DFT results

a bilayer of GaSe-type Ga2SSe (S-Ga-Ga-Se from the bottom) sliding from AbbA BccB to AbbA CaaC stacking (anion positions in capital letters, lowest atomic plane first) was studied in r2SCAN+rVV10, where its lattice constant (fixed at the lone layer's) equals 3.664 Å.